[DFT-PBEsol] aminated monoclinic HfO2(001), with 3.8 bridging NH2 and 3.8 bridging OH per nm², band of the rock of CH3 bonded to Si (mixed with the antisymmetric Si-C stretch of CH3 bonded to Si; the 2nd highest in wavenumber of 3 such; 2 modes per cell) at the reacting site after the step N-H* + SiMe3(NMe2) → N-SiMe3* + HNMe2, 1.1 nm² cell (remark: not checked against measurements; the product may have lower forms): IR intensity per cell with the field normal to the surface = 0.9 km/mol
[r²SCAN+rVV10] bare iridium (111) substrate, band of the symmetric Ir-Al stretch of Al bonded to two C and three Ir (one mode per cell) at the reacting site before the step Cl* + AlMe2* → AlMe2Cl (earlier: AlMe2Cl monomer dissociates at its bond to Cl), 1.0 nm² surface cell (remark: not checked against measurements): IR intensity per cell with the field normal to the surface = 4.3 km/mol